Calculated properties

1. atomic Cl adsorbed on Ir(111): optB88-vdW//rev-vdW-DF2 (remark: the same calculation in rev-vdW-DF2 missed its lab check on binding energies) harmonic free energy of adsorption at 10 Pa (200 °C) -2.11 eV, harmonic free energy of adsorption at 10 Pa (300 °C) -1.90 eV, harmonic free energy of adsorption at 10 Pa (400 °C) -1.70 eV
2. layered hexagonal AlN co-doped with 25 cat% Mg and 12.5 cat% Ta, held flat, -1% biaxial strain relative to the wurtzite phase's (0001) plane, one Al30Mg12Ta6N48 SQS cell: LDA (remark: not checked against measurements) energy relative to the wurtzite film 260.9 meV per formula unit
3. gaseous Ru(acac)3⁺, triplet, cation of: tris(acetylacetonato)ruthenium: B2GP-PLYP-D3(BJ)//ωB97X-D3(BJ) (remark: the singlet is spin-contaminated, so the true gap is probably about twice this) electronic energy of the singlet relative to the triplet 0.29 eV
4. initially bare Ni(111), after adsorbing 4.8 Cl per nm², removal of one surface atom as Ni(g), 0.62 nm² cell: RPBE//r2SCAN+rVV10 (remark: not checked against measurements; an upper bound; its electronic state is in doubt) removal energy (at the easiest site found, with any ligands taken from the surface) 4.78 eV
5. H adatom on Mo(110) precovered with 10.7 O atoms per nm², cell cross-section 1.12 nm^2: optB88-vdW//rev-vdW-DF2 (remark: the same calculation in rev-vdW-DF2 missed its lab check on clean surfaces; the layer rearranges into a lower form than its reference; the layer has a lower arrangement that the search missed) formation energy (against H2(g)) -0.43 eV, change in adsorption energy from the clean surface (positive if weaker) 0.24 eV
6. an O vacancy near the interface of amorphous HfO2 on amorphous SiO2 (model 2), 1.2 Å into the amorphous SiO2 from interface 1, total charge 0, reaction: Si-Si + a free H atom → Si• + H-Si, or a bridge of H: HISS (remark: one path at one site in one model; not checked against measurements) energy of the initial state relative to the neutral site alone and a free H atom 0.01 eV, energy of the transition state relative to the neutral site alone and a free H atom 0.12 eV, energy of the final state relative to the neutral site alone and a free H atom -0.55 eV
7. dissociative electron ionisation of an isolated SiOBr2 molecule into SiBr2⁺, atomic oxygen and 2 outgoing electrons: B2GP-PLYP-D3(BJ)//ωB97X-D3(BJ) (remark: not checked against measurements) thermochemical threshold energy at 0 K 14.60 eV
8. 180° DW on (010) in o-HfO2 (Pca21), with the tetragonal pattern reversed and the polar layers in register, which is locally Pbca, strained across the polar axis by +3% along a and 0% along b: r2SCAN+rVV10 (remark: not checked against measurements) calculated band gap (of a single domain, on the supercell's k-mesh) 4.99 eV, calculated band gap (with the walls, on the supercell's k-mesh) 4.87 eV, valence band edge relative to a single domain's 0.00 eV, conduction band edge relative to a single domain's -0.12 eV